DFT results

Pa2ZrN3 (P6_3/mmc, #194)
functional: DFT-r2SCAN
compression modulus: 231 GPa

Cu3AuP4N8 (P-4, #81)
functional: DFT-r2SCAN
theoretical density: 6.45 g cm⁻³
E_hull (compound itself excluded from the hull): 163 meV atom⁻¹
cohesive energy per atom: 4.31 eV atom⁻¹

GaOF (001) surface (Pmmn, #59)
functional: r2SCAN+rVV10
ionization potential (semilocal DFT): 8.33 eV
electron affinity (semilocal DFT): 4.77 eV

Ba2InVO6 (Fm-3m, #225)
functional: DFT-r2SCAN
shear modulus G: 90 GPa
Young's modulus E: 228 GPa